Mn<sub>4</sub>Ir<sub>2</sub>Pd<sub>4</sub>Si [#123] by DFT-r2SCAN -> net moment 0.08 μB per atom
MgB<sub>2</sub>O<sub>3</sub>F<sub>2</sub> [#4] by DFT-r2SCAN -> net moment 0.00 μB per atom
NbCu<sub>2</sub> [#191] by DFT-r2SCAN -> net moment 0.00 μB per atom
Zr<sub>3</sub>MnCuAs<sub>4</sub> [#186] by DFT-r2SCAN -> net moment 0.00 μB per atom